r2SCAN meta-GGA gives antisite C on the Si sublattice next to vanadium incorporated on the Si sublattice in 4H-SiC (4H polytype, charge 0, C1 symmetry) an average C–C bond length over 4 bonds to the defect C in a 96-site supercell with one k-point of 1.667 Å and a net spin magnetic moment of 1 μ_B.